{"formula": "Ba₄Cu₅Nd₂O₁₄Ta", "sg": "P4/mmm", "xc": "r²SCAN", "D_calc [g/cm3]": 7.01, "signed distance to the hull of all other phases (positive above) [meV/atom]": -5, "total density of states (TDOS) at E_F [per eV per atom]": 0.11}
{"formula": "Ba₃O₇Sn₂", "sg": "I4/mmm", "xc": "r²SCAN", "D_calc [g/cm3]": 6.81, "signed distance to the hull of all other phases (positive above) [meV/atom]": -1, "E_coh [eV per atom]": 5.26}
{"formula": "In₄Mg₂Zr", "sg": "I4/mmm", "xc": "r²SCAN+rVV10", "D_calc [g/cm3]": 5.98, "signed distance to the hull of all other phases (positive above) [meV/atom]": 9, "E_coh [eV per atom]": 3.15, "total density of states (TDOS) at E_F [per eV per atom]": 0.26}
{"formula": "BeMgTe₂", "sg": "I4̄2d", "xc": "r²SCAN", "D_calc [g/cm3]": 4.31, "signed distance to the hull of all other phases (positive above) [meV/atom]": 38, "E_coh [eV per atom]": 3.24}
{"formula": "Zr2Sn", "sg": "Pnma", "xc": "r²SCAN", "D_calc [g/cm3]": 7.18, "signed distance to the hull of all other phases (positive above) [meV/atom]": 78, "E_coh [eV per atom]": 5.37, "total density of states (TDOS) at E_F [per eV per atom]": 0.64}
{"formula": "Cu₂N₆PtRe₃", "sg": "P6̄2m", "xc": "r²SCAN", "D_calc [g/cm3]": 12.31, "E_coh [eV per atom]": 5.55, "total density of states (TDOS) at E_F [per eV per atom]": 0.228}
{"formula": "MoInB", "sg": "Cmcm", "xc": "r²SCAN+rVV10", "D_calc [g/cm3]": 8.29, "signed distance to the hull of all other phases (positive above) [meV/atom]": 186, "E_coh [eV per atom]": 5.16, "total density of states (TDOS) at E_F [per eV per atom]": 0.45}
{"formula": "krautite MnHAsO₄·H₂O", "xc": "r²SCAN+U+rVV10", "D_calc [g/cm3]": 3.36, "signed distance to the hull of all other phases (positive above) [meV/atom]": 5, "measured": "MnHAsO4(H2O) (krautite, P21/c): density 3.3 g/cm³ (measured specific gravity)"}
{"formula": "potassium diselenide (K₂Se₂)", "sg": "P6̄2m", "xc": "r²SCAN+rVV10", "D_calc [g/cm3]": 2.90, "signed distance to the hull of all other phases (positive above) [meV/atom]": -19, "E_coh [eV per atom]": 2.92}
{"formula": "MnSb₂Ti₃", "sg": "P4/nmm", "xc": "r²SCAN", "D_calc [g/cm3]": 6.38, "signed distance to the hull of all other phases (positive above) [meV/atom]": 34, "E_coh [eV per atom]": 4.18, "total density of states (TDOS) at E_F [per eV per atom]": 0.61}
{"formula": "NbO₁₆PbSc₃Ti₄", "sg": "P1̄", "xc": "r²SCAN", "D_calc [g/cm3]": 4.46, "signed distance to the hull of all other phases (positive above) [meV/atom]": 50, "E_coh [eV per atom]": 6.66}
{"formula": "titanium monoxide (TiO)", "sg": "Pmmn", "xc": "r²SCAN", "D_calc [g/cm3]": 4.96, "E_coh [eV per atom]": 6.51, "total density of states (TDOS) at E_F [per eV per atom]": 0.127, "measured": "TiO (cubic, Fm-3m): density 4.93 g/cm³; TiO (phase not stated): cohesive energy 6.44 eV per atom"}
{"formula": "ZrGa2Ge", "sg": "Amm2", "xc": "r²SCAN", "D_calc [g/cm3]": 7.10, "signed distance to the hull of all other phases (positive above) [meV/atom]": 28, "E_coh [eV per atom]": 4.29, "total density of states (TDOS) at E_F [per eV per atom]": 0.26}
{"formula": "Cl₂MgO₂Sr₂", "sg": "I4/mmm", "xc": "r²SCAN+rVV10", "D_calc [g/cm3]": 4.06, "signed distance to the hull of all other phases (positive above) [meV/atom]": 23, "E_coh [eV per atom]": 5.00}
{"formula": "bismuth disulfide (BiS₂)", "sg": "Cmc2₁", "xc": "vdW-DF-cx", "D_calc [g/cm3]": 6.37, "signed distance to the hull of all other phases (positive above) [meV/atom]": 9}
{"formula": "BaCu11", "sg": "I41/amd", "xc": "r²SCAN", "D_calc [g/cm3]": 8.16, "signed distance to the hull of all other phases (positive above) [meV/atom]": 52, "E_coh [eV per atom]": 3.70, "total density of states (TDOS) at E_F [per eV per atom]": 0.38}
{"formula": "AlB₅Cr₄", "sg": "Amm2", "xc": "r²SCAN", "D_calc [g/cm3]": 5.56, "signed distance to the hull of all other phases (positive above) [meV/atom]": 5, "E_coh [eV per atom]": 5.24, "total density of states (TDOS) at E_F [per eV per atom]": 0.28}
{"formula": "Au₃Pt₁₀Zn₃", "sg": "Pmma", "xc": "r²SCAN", "D_calc [g/cm3]": 18.52, "signed distance to the hull of all other phases (positive above) [meV/atom]": 22, "E_coh [eV per atom]": 4.72, "total density of states (TDOS) at E_F [per eV per atom]": 0.75}
{"formula": "Cu₃HRh", "sg": "Imma", "xc": "r²SCAN", "D_calc [g/cm3]": 9.53, "signed distance to the hull of all other phases (positive above) [meV/atom]": -6, "E_coh [eV per atom]": 3.91, "total density of states (TDOS) at E_F [per eV per atom]": 0.44}
{"formula": "ordered In₂Se₀.₅S₂.₅", "sg": "Pmmn", "xc": "r²SCAN+rVV10", "D_calc [g/cm3]": 4.77, "signed distance to the hull of all other phases (positive above) [meV/atom]": 69, "E_coh [eV per atom]": 3.54}
{"formula": "Pt15RuAsS15", "sg": "P1", "xc": "r²SCAN", "D_calc [g/cm3]": 10.72, "signed distance to the hull of all other phases (positive above) [meV/atom]": 103, "E_coh [eV per atom]": 4.77}
{"formula": "AsHfRbS", "sg": "P2₁/m", "xc": "r²SCAN", "D_calc [g/cm3]": 6.00, "E_coh [eV per atom]": 4.56}
{"formula": "Cs₄Fe₅Ge₄O₂₄Si₃", "sg": "P1̄", "xc": "r²SCAN+U", "D_calc [g/cm3]": 3.75}
{"formula": "NaInTe2", "sg": "I4/mcm", "xc": "r²SCAN", "D_calc [g/cm3]": 5.13, "signed distance to the hull of all other phases (positive above) [meV/atom]": 7, "E_coh [eV per atom]": 2.75}
{"formula": "Ni₅O₁₂Pt₃", "sg": "R3̄", "xc": "r²SCAN", "D_calc [g/cm3]": 8.79, "signed distance to the hull of all other phases (positive above) [meV/atom]": 21, "E_coh [eV per atom]": 4.62}
{"formula": "Cu₃Sb₄Y₃", "sg": "I4̄3d", "xc": "r²SCAN+rVV10", "D_calc [g/cm3]": 7.26, "signed distance to the hull of all other phases (positive above) [meV/atom]": 1, "E_coh [eV per atom]": 4.51}
{"formula": "Ba₂Sb₃Ta", "sg": "Pnma", "xc": "r²SCAN", "D_calc [g/cm3]": 6.05, "signed distance to the hull of all other phases (positive above) [meV/atom]": 122, "E_coh [eV per atom]": 4.05}
{"formula": "PbMg2O4", "sg": "P4122", "xc": "r²SCAN", "D_calc [g/cm3]": 6.20, "signed distance to the hull of all other phases (positive above) [meV/atom]": 25, "E_coh [eV per atom]": 4.62}
{"formula": "AgAl₂NaO₄", "sg": "P3̄m1", "xc": "r²SCAN+rVV10", "D_calc [g/cm3]": 5.11, "signed distance to the hull of all other phases (positive above) [meV/atom]": 2, "E_coh [eV per atom]": 5.43}
{"formula": "Nb2CuAl3", "sg": "R-3m", "xc": "r²SCAN", "D_calc [g/cm3]": 6.06, "signed distance to the hull of all other phases (positive above) [meV/atom]": -77, "E_coh [eV per atom]": 5.08, "total density of states (TDOS) at E_F [per eV per atom]": 0.10}
{"formula": "Cu₂NaSi₂", "sg": "I4/mmm", "xc": "r²SCAN", "D_calc [g/cm3]": 4.36, "signed distance to the hull of all other phases (positive above) [meV/atom]": 48, "E_coh [eV per atom]": 3.68, "total density of states (TDOS) at E_F [per eV per atom]": 0.38}
{"formula": "ZrSn3O8", "sg": "P-421m", "xc": "r²SCAN", "D_calc [g/cm3]": 6.48, "signed distance to the hull of all other phases (positive above) [meV/atom]": 26, "E_coh [eV per atom]": 5.49}